Calculated properties

N2 adsorbed on Ru(0001), with a quarter layer of O in hcp hollows (2×2), coverage 0.99 per nm², intact; vdW-DF2 (remark: not checked against measurements); adsorption energy (negative if bound) -0.54 eV
TiBr3 adspecies on the Al termination of Al3Ti(110); RPBE//rev-vdW-DF2 (remark: the same calculation in rev-vdW-DF2 missed its lab check; the program warned about an electronic state); adsorption energy E_ads (negative = bound) -1.61 eV; formation energy relative to Ti(s), HBr(g) and H2(g) -4.51 eV
N2 adsorbed on Al-terminated γ-TiAl(110); RPBE//rev-vdW-DF2 (remark: the same calculation in rev-vdW-DF2 missed its lab check); adsorption energy E_ads (negative = bound) -0.26 eV; reaction energy of formation from gaseous NH3 and gaseous H2 1.35 eV
PCl3 adsorbed on Si(100)-(2×1), with one Cl on each dimer atom, coverage 0.85 per nm², intact; HSE06-D3//r2SCAN+rVV10 (remark: not checked against measurements); adsorption energy (negative if bound) -0.37 eV
B(OMe)3 adsorbed on α-cristobalite SiO2(101) with 4.9 single silanols per nm², undissociated, 0.61 molecules/nm²; ωB97M-V//r2SCAN+rVV10 (remark: the same calculation in r2SCAN+rVV10 missed its lab check); adsorption energy (negative if bound) -0.95 eV
adsorbed Cr(CO)6 on bare Co(0001), undissociated, 1.19 molecules/nm²; r2SCAN+rVV10 (remark: this method missed its lab check); adsorption energy (negative if bound) -2.09 eV
OH adsorbed on amorphous Si3N4 with 4.3 NH2 and 4.3 NH per nm², coverage 0.86 per nm², intact; r2SCAN+rVV10 (remark: not checked against measurements; one small patch, and a learned potential made the glass; the surface is metastable, as it has a lower form; a bond of the surface opens); adsorption energy (negative if bound) -2.91 eV
ZrCl4 on amorphous Si2N2O with NH2, OH and NH surface densities of 1.7, 3.4 and 3.4 nm⁻², undissociated, 0.85 molecules/nm²; HSE06-D3//r2SCAN+rVV10 (remark: not checked against measurements; one small patch, and a learned potential made the glass; the surface is metastable, as it has a lower form); adsorption energy (negative if bound) -1.86 eV
adsorbed CF2 on the O-terminated TiN(111) surface, where O fully occupies the next N layer and every third O carries one H, undissociated, 1.08 molecules/nm²; vdW-DF2 (remark: not checked against measurements; an idealized termination; at best metastable, as a reacted form is lower in r2SCAN+rVV10); adsorption energy (negative if bound) -0.29 eV
MoF6 adsorbed on a free monolayer of h-BN, coverage 0.74 per nm², intact; ωB97M-V//r2SCAN+rVV10 (remark: not checked against measurements); adsorption energy (negative if bound) -0.27 eV
Si2Cl6 adsorbed on the hydroxylated (0001) surface of α-Al2O3, with 15.3 bridging OH groups per nm², undissociated, 0.73 molecules/nm²; ωB97M-V//r2SCAN+rVV10 (remark: not checked against measurements; partly dissociated, with a bond stretched by over 18%; a bond of the surface opens); adsorption energy (negative if bound) -0.95 eV
AlCl3 adsorbed at the bare (10-10) facet of GaN, undissociated, 1.01 molecules/nm²; HSE06-D3//r2SCAN+rVV10 (remark: not checked against measurements; counts from the monomer, though the vapour can be largely dimers; at best metastable, as a reacted form is lower in r2SCAN+rVV10); adsorption energy (negative if bound) -3.75 eV
Hf(NEtMe)4 adsorbed on Mo(110), with half a layer of O in threefold hollows (2×1), undissociated, 0.55 molecules/nm²; r2SCAN+rVV10 (remark: not checked against measurements; at best metastable, as a reacted form is lower in r2SCAN+rVV10); adsorption energy (negative if bound) -2.36 eV
(CH3)2NNH2 adsorbed on the W (110) facet; r2SCAN+rVV10//rev-vdW-DF2 (remark: the same calculation in rev-vdW-DF2 missed its lab check); adsorption energy E_ads (negative = bound) -2.13 eV; formation energy relative to CH4(g), NH3(g) and H2(g) 1.62 eV
SiF4 adsorbed on Si-terminated tetragonal WSi2(112); optB88-vdW//rev-vdW-DF2 (remark: the same calculation in rev-vdW-DF2 missed its lab check); adsorption energy E_ads (negative = bound) -0.29 eV; formation energy relative to HF(g), SiH4(g) and H2(g) -5.64 eV
C2H2* on mixed Ru/Si-terminated RuSi(110) (CsCl structure); rev-vdW-DF2 (remark: this method missed its lab check); adsorption energy E_ads (negative = bound) -1.87 eV; reaction energy of formation from gaseous CH4 and gaseous H2 2.63 eV
RhH(CO)4 adsorbed on the Rh (111) facet; r2SCAN+rVV10//rev-vdW-DF2 (remark: the same calculation in rev-vdW-DF2 missed its lab check; a bond is so stretched that an adsorbate may be little more than its pieces; some starts fell apart, so it may be short-lived; the slab's lower magnetic state isn't used); adsorption energy E_ads (negative = bound) -4.40 eV; reaction energy to form it from solid rhodium and gaseous CH4, H2O and H2 5.43 eV
SiClI3 adspecies on the Si termination of Mo3Si(110); RPBE//rev-vdW-DF2 (remark: the same calculation in rev-vdW-DF2 missed its lab check; some starts fell apart, so it may be short-lived); adsorption energy E_ads (negative = bound) -0.83 eV; E_form using HCl, SiH4, HI and H2 gases as references -3.23 eV
Zr(NMe2)4 adsorbed on bare InP(110), undissociated, 0.68 molecules/nm²; ωB97M-V//r2SCAN+rVV10 (remark: the same calculation in r2SCAN+rVV10 missed its lab check); adsorption energy (negative if bound) -2.39 eV
SiMe3(OH) adsorbed on Ir(111), with a quarter layer of O in fcc hollows (2×2), undissociated, 0.98 molecules/nm²; r2SCAN+rVV10 (remark: not checked against measurements); adsorption energy (negative if bound) -1.23 eV
iPrOH adsorbed on bare monoclinic HfO2(-111), coverage 0.76 per nm², intact; rev-vdW-DF2//r2SCAN+rVV10; adsorption energy (negative if bound) -1.47 eV
RuF4 adsorbed on Al-terminated RuAl(100) precovered with 5.6 CH3 per nm², 1.07 nm² cell; rev-vdW-DF2 (remark: this method missed its lab check on clean surfaces; the layer rearranges into a higher form than its reference, and a lower one may exist); adsorption energy E_ads (negative = bound) -6.99 eV; change in adsorption energy relative to the clean surface (positive = weaker binding) 1.40 eV
Bi(OtBu)3 adsorbed on bare Cu(111), coverage 0.67 per nm², intact; vdW-DF2 (remark: the same calculation in r2SCAN+rVV10 missed its lab check); adsorption energy (negative if bound) -1.48 eV
NH3 adsorbed on fluorinated anatase TiO2(101), with 5.2 terminal F and 5.2 bridging F per nm², undissociated, 0.86 molecules/nm²; rev-vdW-DF2//r2SCAN+rVV10 (remark: not checked against measurements); adsorption energy (negative if bound) -0.65 eV
AlMe2(OiPr) adsorbed on Si0.5Ge0.5(100), with OH on each dimer's Si and H on its Ge, on alternate sides of the row, coverage 0.82 per nm², intact; HSE06-D3//r2SCAN+rVV10 (remark: not checked against measurements; one random arrangement of the alloy; counts from the monomer, though the vapour can be largely dimers; at best metastable, as a reacted form is lower in r2SCAN+rVV10); adsorption energy (negative if bound) -1.57 eV
GaMe3 adsorbed on fluorinated bixbyite In2O3(111), with 3.4 bridging F per nm², undissociated, 0.56 molecules/nm²; rev-vdW-DF2//r2SCAN+rVV10 (remark: not checked against measurements; at best metastable, as a reacted form is lower in r2SCAN+rVV10); adsorption energy (negative if bound) -1.00 eV
(CH3)2AlCl adsorbed on Ge(100)-(2×1) with each dimer atom bonded to a single Cl, undissociated, 0.78 molecules/nm²; RPA@PBEsol//r2SCAN+rVV10 (remark: not checked against measurements; counts from the monomer, though the vapour can be largely dimers; at best metastable, as a reacted form is lower in r2SCAN+rVV10); adsorption energy (negative if bound) -0.46 eV
CHF3 adsorbed on H-terminated 4H-SiC(0001), with one H on each top Si atom, undissociated, 1.02 molecules/nm²; HSE06-D3//r2SCAN+rVV10 (remark: not checked against measurements); adsorption energy (negative if bound) -0.15 eV